DFT results

A pair made of a Sc-on-Zr substitution and a Ga-on-Zr substitution (Sc_Zr–Ga_Zr) in monoclinic ZrO2 (charge -1, spin 1/2, about C1 symmetry, nucleus: Zr with 7 O at 2.05 to 2.27 Å, 3.68 Å from the atom with the most spin) was studied in HSE (remark: this charge is never the stable one; the isotropic part lacks core polarization), where its anisotropic component (A∥ − A_iso)/2 of the ⁹¹Zr hyperfine tensor equals -0.12 MHz.